Computed values

A (1 1 0) slab of fluorite-type CoSi$_{2}$ (5.6 Å thick film) was studied in PET-OMAD-S (machine-learned potential), where its surface energy equals 1.9 J/m2.